DFT results

We ran LAK on r2SCAN geometries on an O atom (bonded to 1 In and 2 Zn; 2.53 Å from the defect) at an O vacancy holding two H (charge 0; as two H on metals; the missing O was bonded to 4 In; nearest metals In at 2.3 Å, In at 2.6 Å, In at 2.6 Å, In at 2.8 Å and Zn at 3.0 Å) in amorphous oxide of In and Zn in the atomic ratio 1:2 (remark: such values missed their lab check; a learned potential made the glass) and found that its quadrupole coupling C_Q of ¹⁷O is 3.87 MHz.
We ran r2SCAN with HSE06 band edges + a polaron self-interaction correction on La incorporated on the Si sublattice ($\mathrm{La_{Si}}$) in α-Si$_3$N$_4$ in #159 (substitutional on Wyckoff letter c (multiplicity 6), nitrogen coordination number 4, mean neighbour distance 1.74 Å) (remark: this method missed its lab check on levels) and found that its zero phonon line (electron capture at charge 0) is 3.47 eV, its relaxation energy (electron capture at charge 0) is 0.88 eV, its mean phonon energy (electron capture at charge 0) is 90 meV, its lower bound on the Huang Rhys factor (electron capture at charge 0) is 9.7, its classical barrier to nonradiative capture (electron capture at charge 0) is 1.91 eV and its emission width at 300 K (electron capture at charge 0) is 0.68 eV.
When the reaction [C2H3O2]* + MoO2Br2 → Br* + [C2H3O2]MoO2Br* at a full inhibitor layer of acetic acid (bound by AcOH + OH* → C2H3O2* + H2O; 5.4 per nm²) on a-Al$_2$O$_3$ (7.2 OH/nm²) (surface cell area 1.11 nm², p = 10 Pa) is calculated with transition-state theory on rev-vdW-DF2//r2SCAN+rVV10 (remark: not checked against measurements; from a constrained structure, not a true saddle; one patch of a glass that a learned potential made; the reference layer relaxed to a lower form; the slab has a lower form; with estimated vibrations), the log10 of the rate constant of the reaction from the adsorbed state in s⁻¹ (400 °C) is 2.6.
We ran harmonic transition-state theory on RPBE//rev-vdW-DF2 on the reaction CpH* → (Cp)* + H* on Rh(111) precovered with 7.9 CO per nm² (surface cell area 1.01 nm²) (remark: the reactant is unbound in this method, so this means little) and found that its log10 of the forward rate constant in s⁻¹ (200 °C) is 10.9, its log10 of the forward rate constant in s⁻¹ (300 °C) is 11.3 and its log10 of the forward rate constant in s⁻¹ (400 °C) is 11.6.
We ran transition-state theory on HSE06-D3(BJ)//r2SCAN+rVV10 on the reaction [C4H9O3P]H* + HfCp(NMe2)3 → [C4H9O3P]Hf(C5H5)(NMe2)2* + HNMe2 (HfCp(NMe2)3 = (cyclopentadienyl)tris(dimethylamido)hafnium) at a full inhibitor layer of butylphosphonic acid (bound by BuPO3H2 + OH* → PC4H10O3* + H2O; 3.3 per nm²), less one molecule per cell, on a-HfO$_2$ (6.7 OH/nm²) (surface cell area 1.19 nm², p = 10 Pa) (remark: not checked against measurements; from a constrained structure, not a true saddle; one patch of a glass that a learned potential made; with estimated vibrations) and found that its log10 of the rate constant of the reaction from the adsorbed state in s⁻¹ (250 °C) is 3.0.
When the gas-phase reaction SnMe3(OAc) → SnMe3 + OAc is calculated with a collision-limit estimate on PBE0-D3(BJ) (remark: not checked against measurements), the log10 of an upper bound on the high-pressure rate constant in s⁻¹ (200 °C) is -22.8, the log10 of an upper bound on the high-pressure rate constant in s⁻¹ (300 °C) is -15.4 and the log10 of an upper bound on the high-pressure rate constant in s⁻¹ (400 °C) is -10.2.
We ran r2SCAN ΔSCF on r2SCAN+rVV10 geometries on a C atom (in C9H24HfN3; bonded to 3 H and C; one of 3 alike) of the adsorbed product of the step O-H* + Hf(NEtMe)4 → O-Hf(NEtMe)3* + HNEtMe on hydroxylated β-Ga2O3(010), with 5.8 terminal OH and 5.8 bridging OH per nm² (coverage 0.73 per nm²) (remark: its lab check passed, but had no case like this; the product may have lower forms) and found that its core-level C 1s binding energy (from the vacuum level of the adsorbate-free surface, calibrated to one measured line) is 289.31 eV.
When Sn on Y's site in cubic Y2O3 in Ia-3 (in its lowest form at each charge) is calculated with DD-r2SCAN (remark: not checked against measurements), the transition level above valence band (+1/-1) is 4.95 eV, the pressure coefficient of the transition level's height above the valence band (+1/-1) is 48 meV/GPa and the pressure coefficient of the transition level's depth below the conduction band (+1/-1) is -19 meV/GPa.
We ran a collision-limit estimate on ωB97M(2)//PBE0-D3(BJ) on the gas-phase reaction RhCp(CO)(py) → RhCp(CO) + pyridine (py: pyridine) (remark: not checked against measurements; a ground state's spin is unsure) and found that its log10 of an upper bound on the high-pressure rate constant in s⁻¹ (200 °C) is 0.8, its log10 of an upper bound on the high-pressure rate constant in s⁻¹ (300 °C) is 3.9 and its log10 of an upper bound on the high-pressure rate constant in s⁻¹ (400 °C) is 6.1.
When an O atom (bonded to 2 In and 1 Ga at 1.84 to 2.20 Å) in amorphous indium gallium zinc oxide with an atomic ratio of In:Ga:Zn = 1:3:6 (sample 3, generated by quenching, no defect introduced) is calculated with r2SCAN with semicore states (remark: such values missed their lab check; a learned potential made the glass), the quadrupole coupling C_Q of ¹⁷O is 5.41 MHz.
When an In atom (neighbours O at 2.03, 2.05, 2.08, 2.34 and 2.42 Å; nearest metal Ga at 3.02 Å; 4.96 Å from the defect) at an O vacancy (charge +1; the missing O was bonded to 1 Ga and 2 Zn; nearest metals Ga at 1.8 Å, Zn at 2.0 Å, Zn at 2.3 Å, Ga at 3.2 Å and Ga at 3.5 Å) in amorphous indium gallium zinc oxide with an atomic ratio of In:Ga:Zn = 1:4:1 is calculated with HSE06 on r2SCAN geometries (remark: not checked against measurements; a learned potential made the glass; this method's Ga and In couplings were 30 to 70% too small in two measured radicals; the isotropic part lacks core polarization; this form is never the stable one in HSE06), the isotropic ¹¹⁵In hyperfine coupling is 146 MHz, the principal ¹¹⁵In hyperfine value (smallest in size) is 143 MHz, the principal ¹¹⁵In hyperfine value (middle in size) is 143 MHz and the principal ¹¹⁵In hyperfine value (largest in size) is 152 MHz.
When an O atom (neighbours Zn at 1.98 Å (which has 4 O), In at 2.13 Å (4 O), In at 2.26 Å (6 O), In at 2.34 Å (5 O); 2.13 Å from the defect) at an O vacancy holding one H (charge 0; as H on metal; the missing O was bonded to 1 In, 1 Ga and 2 Zn; nearest metals Zn at 1.9 Å, Ga at 2.0 Å, In at 2.1 Å, Zn at 2.3 Å and Zn at 3.4 Å) in amorphous indium gallium zinc oxide with an atomic ratio of In:Ga:Zn = 1:1:2 is calculated with r2SCAN (remark: a learned potential made the glass; it may ionize in a larger cell; this form is never the stable one in HSE06), the net s spin on the atom (in its PAW sphere) is 0.007 electrons and the net p spin on the atom (in its PAW sphere) is 0.060 electrons.
When the surface reaction CH$_3$CHCHC_ads → CH$_3$CCHC_ads + H_ads on NiSi(010) terminated by both Ni and Si atoms (axis convention b < a < c) is calculated with optB88-vdW//rev-vdW-DF2 (remark: not checked against measurements), the reaction energy (each species adsorbed separately) is 0.12 eV.
We ran r2SCAN ΔSCF on a Ga atom (with a share of the trapped electrons; neighbours O at 1.90, 1.91 and 1.95 Å; nearest metal Zn at 2.36 Å; 3.81 Å from the defect) at an O vacancy holding one H (charge -1; as H on metal; the missing O was bonded to 2 In, 1 Ga and 1 Zn; nearest metals Ga at 1.8 Å, In at 1.9 Å, Zn at 2.6 Å, In at 3.0 Å and Ga at 3.6 Å) in amorphous indium gallium zinc oxide with an atomic ratio of In:Ga:Zn = 1:3:2 (remark: not checked against measurements; a learned potential made the glass; it may ionize in a larger cell; metals trap two of the electrons, and in HSE06 such forms are almost never as stable as charge +1; without the cell's charged background, about 0.2 eV higher per unit of positive charge) and found that its core-level Ga 2p binding-energy shift (relative to its element's mean in the defect-free film) is -1.29 eV.
When the gas-phase ion-pair formation e⁻ + TiCpMe3 → TiMe3⁺ + Cp⁻ + e⁻ is calculated with r2SCAN-D4//ωB97X-D3(BJ) (remark: not checked against measurements), the thermochemical threshold energy at 0 K is 8.81 eV.
We ran r2SCAN on Ti_Ga at the (10$\bar{1}$0) IDB* inversion domain boundary in GaN in #186 (q = +1) (remark: not checked against measurements) and found that its segregation energy (on the site nearest the fault plane, negative if bound) is -0.091 eV and its segregation energy (on the lowest site near the fault, negative if bound) is -0.136 eV.